Q: What does r2SCAN+rVV10 give for the (101) surface of Ba3AlO5 in I4/mcm?
A: The surface energy σ is 0.81 J/m^2.